Formula  Space group  Method  Electronic contribution to the dielectric constant from r2SCAN  experiment
CuC4N3  Cc  DFT-r2SCAN  2.97  -
Sr$_{2}$PH  R$\bar{3}$m, rhombohedral  DFT-r2SCAN  5.74  -
LiClF2  C2/m  DFT-r2SCAN  2.74  -
Sr$_{3}$CdZn$_{5}$O$_{9}$  Cc, monoclinic  DFT-r2SCAN  3.90  -
rock-salt CsF  Fm-3m  DFT-r2SCAN  2.31  electronic permittivity = 2.17 (low temperature)
ScAlCO  R$\bar{3}$m, rhombohedral  DFT-r2SCAN  7.83  -
Na$_{2}$ZnSiS$_{4}$  I$\bar{4}$, tetragonal  DFT-r2SCAN  4.10  -
SrMg2N2  P-3m1  DFT-r2SCAN  5.34  -